Compound	Symmetry	Case	Method	Remark	Result
Ga5AlP3As3	P3m1	tin replacing gallium (site 1 of 5), 1 in every 15 substituted	DFT (LDA)	doubtful: it includes the strain energy of another functional's geometry	substitution energy E_sub 1.5 eV
LaRhP(110) surface	I41md	slab thickness = 7.2 Å	hybrid DFT (HSE06)	-	density of electronic states g(E) within roughly 0.2 eV on either side of the Fermi level 0.327 states/eV per atom